r2SCAN ΔSCF on r2SCAN+rVV10 geometries gives a Xe atom (no bond to the surface) of reacted XeF2 (split into Xe (with no bond to the surface), CH3F (with CH3 from the slab, with no bond to the surface) and F (on Si)) on amorphous SiO2 with a surface Si-CH3 density of 4.1 nm⁻² (coverage 0.69 × 10¹⁴ cm⁻²) (remark: its lab check passed, but had no case like this; one small patch, and a learned potential made the glass; other products may be lower) a Xe 3d5/2 core ionization energy (relative to the vacuum level of the surface with no adsorbate, calibrated using one experimental peak) of 675.17 eV.
PBEsol ΔSCF on r2SCAN+rVV10 geometries predicts that a Xe atom (bonded to Ru of the surface) of reacted XeF2 (split into Xe (on Ru) and 2 × F (on Ru)) on bare Ru(0001) (coverage 0.99 per nm²) (remark: its lab check passed, but had no case like this; other products may be lower) has a Xe 3d5/2 binding energy (referenced to the Fermi level, calibrated to one measured line) of 669.98 eV.
r2SCAN ΔSCF on r2SCAN+rVV10 geometries gives a Xe atom (bonded to Ta of the surface) of reacted XeF2 (split into Xe (on Ta) and 2 × F (on Ta)) on bare cubic TaN(100), distorted (coverage 0.65 per nm²) (remark: its lab check passed, but had no case like this; the thin slab distorts; the surface is metastable, as it has a lower form; the slab is probably too thin, so it may be 0.4 eV off; other products may be lower) a Xe 3d5/2 binding energy (referenced to the Fermi level, calibrated to one measured line) of 671.44 eV.
RPBE ΔSCF on r2SCAN+rVV10 geometries predicts that a Xe atom (no bond to the surface) of reacted XeF2 (split into Xe (with no bond to the surface) and 2 × F (on Al)) on pristine NiAl(110) (coverage 1.08 × 10¹⁴ cm⁻²) (remark: its lab check passed, but had no case like this; other products may be lower; the hole is probably overscreened in this small cell) has a Xe 3d5/2 binding energy (referenced to the Fermi level, calibrated to one measured line) of 670.41 eV.
HSE06 ΔSCF on r2SCAN+rVV10 geometries predicts that a Xe atom (no bond to the surface) of reacted XeF2 (split into Xe (with no bond to the surface) and 2 × F (on Ge)) on clean Ge(100)-p(2×2) with buckled dimers (coverage 0.78 × 10¹⁴ cm⁻²) (remark: its lab check passed, but had no case like this; other products may be lower) has a Xe 3d5/2 core ionization energy (relative to the vacuum level of the surface with no adsorbate, calibrated using one experimental peak) of 675.17 eV.
HSE06 ΔSCF on r2SCAN+rVV10 geometries predicts that a Xe atom (no bond to the surface) of reacted XeF2 (split into Xe (with no bond to the surface) and 2 × F (on Si)) on a-Si3N4 with 4.3 NH2/nm² and 4.3 NH/nm² (coverage 0.86 × 10¹⁴ cm⁻²) (remark: its lab check passed, but had no case like this; one small patch, and a learned potential made the glass; the surface is metastable, as it has a lower form; other products may be lower) has a Xe 3d5/2 core ionization energy (relative to the vacuum level of the surface with no adsorbate, calibrated using one experimental peak) of 675.08 eV.
PBEsol ΔSCF on r2SCAN+rVV10 geometries predicts that a Xe atom (bonded to Hf of the surface) of reacted XeF2 (split into Xe (on Hf) and 2 × F (on Hf)) on bare (-111) surface of monoclinic HfO2 (coverage 0.76 × 10¹⁴ cm⁻²) (remark: its lab check passed, but had no case like this; other products may be lower) has a Xe 3d5/2 core ionization energy (relative to the vacuum level of the surface with no adsorbate, calibrated using one experimental peak) of 675.76 eV.
PBEsol ΔSCF on r2SCAN+rVV10 geometries predicts that a Xe atom (no bond to the surface) of reacted XeF2 (split into Xe (with no bond to the surface) and 2 × F (on Si)) on Si(110):H with a single H on every topmost Si atom (coverage 0.80 × 10¹⁴ cm⁻²) (remark: its lab check passed, but had no case like this; other products may be lower) has a Xe 3d5/2 core ionization energy (relative to the vacuum level of the surface with no adsorbate, calibrated using one experimental peak) of 675.03 eV.
RPBE ΔSCF on r2SCAN+rVV10 geometries gives a Xe atom (no bond to the surface) of reacted XeF2 (split into Xe (with no bond to the surface) and 2 × F (on Cu)) on adsorbate-free Cu(111) (coverage 1.14 × 10¹⁴ cm⁻²) (remark: its lab check passed, but had no case like this; other products may be lower) a Xe 3d5/2 binding energy (referenced to the Fermi level, calibrated to one measured line) of 670.11 eV.